Computed values

HfAgSi2 (No. 129)
functional: r2SCAN meta-GGA
mean atomic volume: 17 A^3/atom

BaPb2Te2Se (No. 71), in the SrPb2Te2Se lattice
functional: r2SCAN meta-GGA
polycrystalline shear modulus in the Voigt-Reuss-Hill approximation: 20.37 GPa
Hill-averaged Young's modulus: 53.81 GPa
Poisson's ratio (Voigt–Reuss–Hill average): 0.321
longitudinal acoustic velocity (polycrystalline average): 3.268 km s⁻¹
aggregate shear-wave velocity VS: 1.679 km s⁻¹

Ag2HgSiSe2Te2 (Pm), -2.4% uniaxial strain along [001]
functional: HSE06 hybrid DFT
calculated Eg (direct): 0.583 eV

NaAgI6 (No. 2)
functional: B1WC
calculated bandgap: 1.0 eV

CoNiFeCu (No. 25), +1.5% (001) biaxial strain
functional: DFT (PBEsol)
maximum distance from Cu to its first-shell neighbors: 2.512 angstrom
strain component in the direction normal to (001): -1.126 %

KBaGeO3F (No. 187)
functional: r2SCAN meta-GGA
crystallographic density Dx: 3.527 g/cc
mean nearest-neighbour distance: 2.093 angstrom
lattice parameter a: 5.942 angstrom

Ru4Pd4Ni (No. 139), uniaxial [001] strain of +3%
functional: r²SCAN+rVV10
calculated bandgap: 0.0 eV

Na4CuI5 (No. 166)
functional: SevenNet-0 (machine-learned potential)
mean atomic volume: 32 A^3/atom

ordered Ba0.25Ca0.75O (No. 221)
functional: WC
mean atomic volume: 16 A^3/atom

Na3TaSe4 (No. 121)
functional: DFT (PBEsol)
polycrystalline shear modulus in the Voigt-Reuss-Hill approximation: 3.71 GPa
Hill-averaged Young's modulus: 10.48 GPa
elastic tensor component C11: 26.79 GPa
elastic tensor component C12: 17.50 GPa
elastic tensor component C13: 17.40 GPa

HfTi2SnS8 (No. 156), at a pressure of 1 GPa
functional: SCAN+rVV10
calculated bandgap: 0.6 eV

CaMnRhP2 (No. 119)
functional: MACE-MPA-0 (machine-learned potential)
formation energy per atom: -0.9 eV/atom

PbTi3O7 (No. 11), -3% strain along the [100] axis, no transverse cell relaxation
functional: HSEsol
calculated bandgap: 3.2 eV

Hg3Mg3SSe5 (No. 156)
functional: DFT (PBEsol)
frequency of the lowest Γ-point optical mode (negative values denote imaginary frequencies): 17.99 cm-1

Li2KICl2 (No. 121), in the Li2TlICl2 lattice
functional: rMS-RPBEl
calculated bandgap: 5.2 eV

Ag2HfS2Se (No. 12), uniaxial [010] strain of +2%
functional: Hartree-Fock
calculated Eg (direct): 8.198 eV